Calculated properties

1. PbAt2 in R-3m, sheet, 2 layers: DFT-HSE06 conduction-band effective mass 0.19 mₑ
2. Ca$_{2}$MnBr$_{6}$ in C2/m: DFT (LDA) conduction-band effective mass 2.80 mₑ
3. HfTiSnS6 in R3: N12-SX conduction-band effective mass 0.78 mₑ
4. Hf3SnS8 in P2/m, sheet, 2 layers: DFT (LDA) conduction-band effective mass 0.28 mₑ
5. 2H-MoSSe in P63mc, sheet, 3 layers: r²SCAN+D3(BJ) (remark: doubtful: the gap is so narrow that the bands may be inverted) conduction-band effective mass 0.49 mₑ
6. SnGeO$_{3}$ in R$\bar{3}$, 2D sheet, 1L: rVV10 conduction-band effective mass 0.56 mₑ
7. BeZn$_{4}$S$_{5}$ in R3m: DFT-HSE06 conduction-band effective mass 0.22 mₑ
8. NaLi$_{2}$Ba$_{3}$SbBi$_{2}$ in Amm2: WC conduction-band effective mass 0.26 mₑ
9. Ca$_{3}$Hf$_{2}$TiIr$_{3}$Ga$_{3}$ in Imm2: DFT-r2SCAN conduction-band effective mass 0.93 mₑ
10. Al3GaSe2S2Te2 in P1: DFT-r2SCAN conduction-band effective mass 0.40 mₑ
11. ZrSnSe$_{4}$ in Cmc2$_{1}$, 2D sheet, 3-layer: r²SCAN+D3(BJ) conduction-band effective mass 0.53 mₑ
12. ordered Na$_{1.5}$Li$_{0.5}$MnBr$_{2}$Cl$_{2}$ in Pm: SCAN (remark: doubtful) conduction-band effective mass 2.16 mₑ